Computed values

Sr2SiO4 in Fddd; GGA-PBEsol (remark: doubtful); hole mass (harmonic mean over directions) 2.161 m_e
tetragonal AlIn$_2$Mg$_9$ in P4/mmm; r²SCAN; density of states within about 0.4 eV of the Fermi level 0.376 states/eV per atom
cubic indium phosphide in F$\bar{4}$3m, rhenium dopant on an indium site, substitution level 1/16; DD-RSH-CAM; computed widest gap near the Fermi level 0.959 eV; computed gap between filled and empty levels 0.959 eV; vs observed: undoped InP (F-43m): band gap 1.35 eV (300 K)
TiTaC in R3m, Sc substituting for Ta (site 1 of 2), 1 in 8; HSE06; density of states within about 0.4 eV of the Fermi level 0.418 states/eV per atom